norsethite BaC2MgO6 (space group R-3m, No. 166); r²SCAN+rVV10; theoretical electronic band gap 4.69 eV
Ir2SiZr3 (space group Fd-3m, No. 227); r²SCAN; density 10.63 g/cc; energy relative to the most stable decomposition products 100 meV per atom; cohesion energy 6.90 eV per atom; N(EF) 0.68 per eV per atom
Mg13Pb5Tl (space group P3m1, No. 156); r²SCAN; cell volume per atom 25.8 A^3/atom
Ag2La2Mg (space group Immm, No. 71); r²SCAN; E_f -0.25 eV per atom